monoclinic Ca2Bi2O2Se3 [C2/m, no. 12], n-type carriers | HSE06 + SOC | Seebeck coefficient (1e+18 cm⁻³ doping, 300 K): -523 μV/K | Seebeck coefficient (1e+19 cm⁻³ doping, 300 K): -332 μV/K | Seebeck coefficient (1e+20 cm⁻³ doping, 300 K): -174 μV/K | Seebeck coefficient (1e+21 cm⁻³ doping, 300 K): -57 μV/K